First-principles data

the thulium nickel aluminum silicide Tm₃NiAl₃Si₂ (P6̄2m) was studied in r2SCAN+rVV10, where its incompressibility equals 108 GPa.